O vacancy near the amorphous HfO2/amorphous InGa3Zn2O8 interface, 1.0 Å into the amorphous HfO2 from interface 1, total charge +1, reaction: H in the O vacancy → the vacancy + H on a nearby anion / DFT (r2SCAN) (remark: one path at one site in one model; the products have a lower arrangement; not checked against measurements) / Ea,rev: 0.53 eV / energy of reaction (final minus initial state): 1.97 eV
amorphous Si2N2O with 1.7 NH2, 3.4 OH and 3.4 NH per nm², etch step (*NH)(*O)SiF2 + HF(g) + HF(g) → (*O)SiF3···*NH2 + HF(g) (HF adding across the Si-N back bond, with a second HF as the proton's relay; once the site has reacted with 1 HF), at the Si that starts bonded to F at 1.58, F at 1.60, O at 1.62 and N at 1.68 Å, 1.18 nm² cell / transition-state theory on rev-vdW-DF2//r2SCAN+rVV10 (remark: r2SCAN+rVV10 missed its lab check on barriers; a higher saddle may lie on the way; its edge-sharing tetrahedra may be unusually reactive; one patch of a glass that a learned potential made; one site of one small amorphous model; the surface is metastable, as it has a lower form) / log₁₀[k(25 °C)/s⁻¹] for reaction from the adsorbed complex: -3.4 / log₁₀[k(250 °C)/s⁻¹] for reaction from the adsorbed complex: 2.9 / log₁₀[k(600 °C)/s⁻¹] for reaction from the adsorbed complex: 6.3